{"compound": "PdPt3Au", "space_group": "C2/m", "method": "DFT-r2SCAN", "absorptive part ε2 of the interband dielectric function averaged from 800 to 2500 nm": 82}
{"compound": "ScRu₂SiC", "space_group": "Cmcm, No. 63", "method": "DFT-r2SCAN", "absorptive part ε2 of the interband dielectric function averaged from 800 to 2500 nm": 31}
{"compound": "ScRuP", "space_group": "Pnma, No. 62", "method": "DFT-r2SCAN", "absorptive part ε2 of the interband dielectric function averaged from 800 to 2500 nm": 25}
{"compound": "YPtSi₃", "space_group": "P2/m, No. 10", "method": "DFT-r2SCAN", "absorptive part ε2 of the interband dielectric function averaged from 800 to 2500 nm": 28}
{"compound": "ScTaPd6", "space_group": "P4/mmm", "method": "DFT-r2SCAN", "absorptive part ε2 of the interband dielectric function averaged from 800 to 2500 nm": 19}
{"compound": "Y2ZnC", "space_group": "P63/mmc", "method": "DFT-r2SCAN", "absorptive part ε2 of the interband dielectric function averaged from 800 to 2500 nm": 26}
{"compound": "Cs2Hg5", "space_group": "C2/m", "method": "DFT-r2SCAN", "absorptive part ε2 of the interband dielectric function averaged from 800 to 2500 nm": 17}
{"compound": "YV6Sn2Ge4", "space_group": "P6/mmm", "method": "DFT-r2SCAN", "absorptive part ε2 of the interband dielectric function averaged from 800 to 2500 nm": 42}
{"compound": "Y₃ZnTe₂", "space_group": "Immm, No. 71", "method": "r2SCAN+rVV10", "absorptive part ε2 of the interband dielectric function averaged from 800 to 2500 nm": 20}
{"compound": "LaMg₂Ga₆", "space_group": "Immm, No. 71", "method": "DFT-r2SCAN", "absorptive part ε2 of the interband dielectric function averaged from 800 to 2500 nm": 32}
{"compound": "Ca₅Cu₂Sn₅", "space_group": "Immm, No. 71", "method": "DFT-r2SCAN", "absorptive part ε2 of the interband dielectric function averaged from 800 to 2500 nm": 21}
{"compound": "V₂WRh₉", "space_group": "R3̄m, No. 166", "method": "DFT-r2SCAN", "absorptive part ε2 of the interband dielectric function averaged from 800 to 2500 nm": 52}
{"compound": "La2YAg2Al7", "space_group": "R-3m", "method": "DFT-r2SCAN", "absorptive part ε2 of the interband dielectric function averaged from 800 to 2500 nm": 38}
{"compound": "Nb₄Ga₂CN", "space_group": "P3̄m1, No. 164", "method": "DFT-r2SCAN", "absorptive part ε2 of the interband dielectric function averaged from 800 to 2500 nm": 31}
{"compound": "Ti₄Co₃Cu", "space_group": "Pmmm, No. 47", "method": "DFT-r2SCAN", "absorptive part ε2 of the interband dielectric function averaged from 800 to 2500 nm": 25}
{"compound": "VFeCoNi", "space_group": "Pmmm, No. 47", "method": "DFT-r2SCAN", "absorptive part ε2 of the interband dielectric function averaged from 800 to 2500 nm": 35}
{"compound": "Sr₃Ga₄Sn₂", "space_group": "C2/m, No. 12", "method": "DFT-r2SCAN", "absorptive part ε2 of the interband dielectric function averaged from 800 to 2500 nm": 12}
{"compound": "Zr₄PtC₂", "space_group": "Cmcm, No. 63", "method": "DFT-r2SCAN", "absorptive part ε2 of the interband dielectric function averaged from 800 to 2500 nm": 34}
{"compound": "Mg₂Rh₄InGe", "space_group": "P4/mmm, No. 123", "method": "DFT-r2SCAN", "absorptive part ε2 of the interband dielectric function averaged from 800 to 2500 nm": 23}
{"compound": "La₂IrPtIn₄", "space_group": "Amm2, No. 38", "method": "DFT-r2SCAN", "absorptive part ε2 of the interband dielectric function averaged from 800 to 2500 nm": 26}
{"compound": "Ca₂NiCu₃Sb₄", "space_group": "P4̄m2, No. 115", "method": "DFT-r2SCAN", "absorptive part ε2 of the interband dielectric function averaged from 800 to 2500 nm": 28}
{"compound": "Y3NbPd12", "space_group": "P4/mmm", "method": "DFT-r2SCAN", "absorptive part ε2 of the interband dielectric function averaged from 800 to 2500 nm": 18}
{"compound": "YPd7Sb2", "space_group": "I4/mmm", "method": "DFT-r2SCAN", "absorptive part ε2 of the interband dielectric function averaged from 800 to 2500 nm": 27}
{"compound": "SrRuRh₂Ga₄", "space_group": "R3̄m, No. 166", "method": "DFT-r2SCAN", "absorptive part ε2 of the interband dielectric function averaged from 800 to 2500 nm": 26}
{"compound": "SrRhBi₃", "space_group": "Pmn2₁, No. 31", "method": "r2SCAN+rVV10", "absorptive part ε2 of the interband dielectric function averaged from 800 to 2500 nm": 31}
{"compound": "Hf4AlC2P", "space_group": "P-6m2", "method": "DFT-r2SCAN", "absorptive part ε2 of the interband dielectric function averaged from 800 to 2500 nm": 15}
{"compound": "Pt₂IrTe₆", "space_group": "C2/m, No. 12", "method": "r2SCAN+rVV10", "absorptive part ε2 of the interband dielectric function averaged from 800 to 2500 nm": 18}
{"compound": "RuSbTe", "space_group": "Pmn2₁, No. 31", "method": "DFT-r2SCAN", "absorptive part ε2 of the interband dielectric function averaged from 800 to 2500 nm": 6.7}
{"compound": "MgPdAg", "space_group": "Cm, No. 8", "method": "DFT-r2SCAN", "absorptive part ε2 of the interband dielectric function averaged from 800 to 2500 nm": 28}
{"compound": "Ca₆PtAu₅", "space_group": "Cmmm, No. 65", "method": "DFT-r2SCAN", "absorptive part ε2 of the interband dielectric function averaged from 800 to 2500 nm": 2.6}
{"compound": "ordered Hf₀.₅Zr₁.₅Si", "space_group": "Fmm2, No. 42", "method": "DFT-r2SCAN", "absorptive part ε2 of the interband dielectric function averaged from 800 to 2500 nm": 30}
{"compound": "Ti2TaMo2", "space_group": "R-3m", "method": "DFT-r2SCAN", "absorptive part ε2 of the interband dielectric function averaged from 800 to 2500 nm": 54}